Calculated properties

KAcThTe4S2 (I4mm) by r2SCAN+rVV10, for the best-conducting or the mean polarisation (remark: above a zero of ε1 at 2.95 eV that is too damped to count) => lowest plasmon resonance energy (max-conductivity or avg. polarization) 12.02 eV
Ca3AsCl3 (Pm-3m) by HSE => theoretical band gap 2.72 eV
MgBeF4 (C2/m) by r²SCAN => theoretical minimum direct band gap 7.79 eV
ordered Na0.5Li0.5Bi (Fm-3m) by r2SCAN+rVV10, from the optical spectrum => free-carrier plasma energy 8.74 eV